GGA-PBEsol gives a (010) slab of CaMgF₄ (Cmmm) (3.6 Å thick film) an E_vac − E_VBM of 6.79 eV.